DFT results

bixbyite indium oxide (space group Ia-3, #206), vacancy–H defect pair (V_{In}–H_{i}), charge -1, spin 1/2, on the In site with 6 O at a mean 2.19 Å, about C1 symmetry, nucleus: In with 6 O at 2.13 to 2.26 Å, 4.77 Å from the atom with the most spin | PBEsol on HSE06 geometries (remark: this charge is never the stable one) | ¹¹⁵In nuclear quadrupole coupling constant -88.7 MHz | Voronoi spin population of the atom 0.002 electrons